According to DFT (r2SCAN), zinc blende magnesium monosulfide has a shear modulus of elasticity of 21 GPa and a modulus of elasticity of 57 GPa.
At the DFT (r2SCAN) level, cubic WFeSi (F-43m) shows a shear modulus of elasticity of 136 GPa and a modulus of elasticity of 347 GPa.
At the DFT (r2SCAN) level, NaTa2CN2 (P-3m1) shows a shear modulus of elasticity of 115 GPa and a modulus of elasticity of 287 GPa.
According to r2SCAN+rVV10, triclinic In3Se4 (P1) has a shear modulus of elasticity of 15 GPa and a modulus of elasticity of 38 GPa.